First-principles data

* Cu₂CoTeO₆ (I2₁2₁2₁, orthorhombic): r²SCAN+U K0 165 GPa
* Li₅Cu₂Fe₅O₁₂ (C2, monoclinic): r²SCAN+U density 4.74 g cm⁻³, signed distance to the hull of all other phases (positive above) 36 meV atom⁻¹
* CaBiTaO₅ (Pbca, orthorhombic): r²SCANh, of the electrons alone, at long wavelengths birefringence 0.013, n 2.056
* TlLaTe2 (R-3m), (0001) surface: r²SCAN+rVV10 (remark: may be polar) surface energy σ 0.7 J/m2
* ScZr4N4 (I4/m): DFT (r2SCAN) r.m.s. velocity on the Fermi surface 4.75 10⁵ m/s, intraband plasma frequency for a-axis polarisation 3.68 eV, ωp,b 3.68 eV, plasma frequency for light polarized along c 4.85 eV
* AuGeTe (P2₁3, cubic): DFT (r2SCAN) net magnetic moment μ 0.0 μ_B/atom
* Mg3TeO6 (R-3): r²SCANh cell volume per atom 11 Å³/atom
* Sc₆CN₂ (C2/m, monoclinic): isotropic Eliashberg theory in r²SCAN isotropic Eliashberg Tc (r2SCAN, SOC-corrected where applicable) 0.0 K
* Li₂PdO₃ (C2/m, monoclinic): DFT (r2SCAN) K0 117 GPa
* CaAg₂Ge₂ (I4/mmm, tetragonal): r²SCAN, from the Fermi surface average plasma frequency 5.44 eV
* Cd₄BeS₅ (I4̄, tetragonal), gap: HSE06, wavelength: 589, thickness: 30: r²SCAN with independent particles and HSE06's gap, at long wavelengths static refractive index in the independent-particle approximation 2.30, long-wavelength birefringence in the independent-particle approximation 0.009
* B1 barium oxide: a model fitted to full electron-phonon transport (PBEsol, on bands fitted to HSE06's) optimal orientation-averaged n-type S²σ from a model fitted to full e-ph matrix elements 5.5 μW/(cm K²)
* LaBi5O9 (Cm): HSE06, with a core hole largest O 1s core-level shift between sites in HSE06 1.30 eV
* CaFe₃O₅(1 1 0) surface (Cmcm, orthorhombic): DFT (r2SCAN) surface energy σ 1.0 J/m2
* FeIr₅ (Cmmm, orthorhombic): DFT (r2SCAN) density 20.22 g cm⁻³, signed distance to the hull of all other phases (positive above) 22 meV atom⁻¹, cohesion energy 6.78 eV per atom, density of states at the Fermi level 0.77 per eV per atom
* TiTe₅ (Cmcm, orthorhombic): HSE06 with spin-orbit coupling E_inv (HSE06, negative for inverted bands) -0.30 eV, energy gap Eg from HSE06 with spin-orbit interaction 0.00 eV, topological bandgap Eg,topo (HSE06) 0.00 eV
* strontium germanate (SrGeO₃) (P2₁/c, monoclinic): DFT (r2SCAN) density 4.66 g cm⁻³, signed distance to the hull of all other phases (positive above) 22 meV atom⁻¹, cohesion energy 5.34 eV per atom [measured: SrGeO3 (triclinic, P-1): density = 4.47 g/cm³ (direct density measurement)]
* Ba2Sn3O8 (C2/m), (100) surface: DFT (r2SCAN) surface energy σ 0.6 J/m2
* ZrAl₄C₄ (P3̄m1, trigonal): DFT (r2SCAN) formation energy -0.4 eV per atom
* magnesium metagermanate ilmenite, temperature: 300: DFT (r2SCAN) phonon thermal conductivity along the c axis at 300 K from r2SCAN Boltzmann transport calculations 14.66 W/m·K
* Ba3Ag3Zn (C2/m): DFT (r2SCAN) shear modulus of elasticity 11 GPa, modulus of elasticity 29 GPa
* NdFeGe₂(0 0 1) surface (P2₁/m, monoclinic), spin polarization neglected: DFT (LDA) surface energy σ 1.3 J/m2
* Ca2Ru3O8 (C2/m), (111) surface: DFT (r2SCAN) surface energy σ 1.0 J/m2
* NaDyS₂ (R3̄m, rhombohedral): rev-vdW-DF2 (remark: 4f moments left out) net magnetic moment μ 0.0 μ_B/atom
* Rb₂InGe₄As₇ (P2₁/m, monoclinic): r²SCAN+rVV10 net magnetic moment μ 0.0 μ_B/atom
* Cu₂CdGeTe₂Se₂ (Fmm2, orthorhombic), temperature: 600, bands: hse06, doping: 19: Boltzmann transport at a constant relaxation time (r²SCAN's bands fitted to HSE06's, with spin-orbit coupling) thermopower at 600 K for 10¹⁹ cm⁻³ hole doping within the constant scattering time approximation 325 uV/K, conductivity effective mass m*c for 10¹⁹ cm⁻³ p-type doping at 600 K 0.49 m_0, Nv*K* for 10¹⁹ holes/cm³ at T = 600 K 1.4, p-type power factor maximised over carrier concentration at 600 K for a 10 fs scattering time 22.7 μW/(cm K²), peak thermoelectric power factor (PF) for holes along the most favourable axis at 600 K with a constant relaxation time of 10 fs 43.4 μW/(cm K²), p-type power factor anisotropy at 600 K (best-axis peak over worst-axis value at the same doping) 3.2
* Sc₅SbSe₄ (Immm, orthorhombic): r²SCAN+rVV10 density 5.19 g cm⁻³, signed distance to the hull of all other phases (positive above) 44 meV atom⁻¹, cohesion energy 5.13 eV per atom, density of states at the Fermi level 0.56 per eV per atom
* Ag₂MgGeO₄ (Pc, monoclinic): DFT (r2SCAN) static dielectric constant 9
* 8H hexagonal perovskite Ba₂CrTaO₆: Boltzmann equation in r²SCAN wave-like tunneling fraction of the lattice thermal conductivity at 300 K from the Boltzmann transport equation with r2SCAN 7.80 %, average frequency-normalised phonon broadening at 300 K at the r2SCAN level 1.3 %
* Y₃ScO₆(112̄3) surface (R3, rhombohedral): r²SCAN+rVV10 surface energy σ 1.7 J/m2
* Sb₂TeSe₂ (R3̄m, rhombohedral): Boltzmann equation in r²SCAN+rVV10 mean fractional phonon linewidth at T = 300 K from r²SCAN Boltzmann transport calculations 26.06 %
* Sr₂Bi₂Te₅ (P3̄m1, trigonal), temperature: 300: Boltzmann equation in PET-MAD, on a structure that the potential relaxed and DFT didn't phonon mean free path at which the normalized cumulative κL reaches 0.5 (BTE with an MLFF, T = 300 K) 20.7 nm